Calculated properties

LuBr2 (P63/mmc) by DFT (PBE) → total magnetic moment per atom 0.00 μ_B/atom
orthorhombic Pt₅Pd₃P (Cmcm) by DFT (PBEsol) → total magnetic moment per atom 0.00 μ_B/atom
orthorhombic RhCoLi₂O₄ (Pmc2₁) by r2SCAN+U → total magnetic moment per atom 0.00 μ_B/atom
tetragonal double perovskite AuAgCs₂Cl₆ by optB86b-vdW → total magnetic moment per atom 0.00 μ_B/atom